formula & system & functional & remark & result \\
\hline
SiO$_{2}$(101) surface in the α-cristobalite phase with a silanol number of 4.9 OH/nm² (single silanols) & etch step (*O)3SiF + H2(g) → (*O)2SiHF + *OH (H2 breaking the Si-O back bond), 1.63 nm² surface cell & HSE06-D3(BJ)//r2SCAN+rVV10 with a ωB97M-V cluster correction & r2SCAN+rVV10 missed its lab check on barriers & activation energy from the adsorbed state 2.65 eV; transition-state energy relative to the separated reactants 2.58 eV; reverse activation energy 1.17 eV \\
Si(111), with one Cl on each top Si atom & etch step (*Si)3SiCl + H2O(g) + H2O(g) → (*Si)3Si(OH) + HCl(g) + H2O(g) (H2O replacing Cl, with a second H2O as the proton's relay), 1.15 nm² cell & rev-vdW-DF2//r2SCAN+rVV10 & r2SCAN+rVV10 missed its lab check on barriers & activation energy from the adsorbed state 0.87 eV; transition-state energy relative to the separated reactants 0.43 eV; E$_{TS}$ − E$_{products}$(ads) 0.93 eV; overall barrier including desorption (largest rise from any state to a later one) 0.88 eV \\
Cl/NH-terminated β-Si$_{3}$N$_{4}$(0001) (6.0 Cl nm⁻², 6.0 NH nm⁻²) & reaction Cl* + aniline → NHPh* + HCl, 1.50 nm² supercell & ωB97M-V//r2SCAN+rVV10 & r2SCAN+rVV10 missed its lab check on barriers & activation barrier from the adsorbed state 1.75 eV; transition-state energy relative to the separated reactants 1.29 eV \\
otherwise Cl-covered Ge(001)-2×1 & reaction H* + H* → H2(g) (recombinative desorption) at the two atoms of one dimer (Ge-H and Ge-H), 2.56 nm² cell & HSE06-D3(BJ)//r2SCAN+rVV10 with a ωB97M-V cluster correction & r2SCAN+rVV10 missed its lab check on barriers & activation energy E$_{a}$ 2.56 eV; barrier for the back reaction of the adsorbed products 1.24 eV \\